{"compound": "NV⁻ in diamond at (−0.5, −0.5, +0.25)% strain", "method": "ΔSCF r²SCAN with Berry-phase dipoles", "permanent dipole moment change Δμz [D]": 2.24}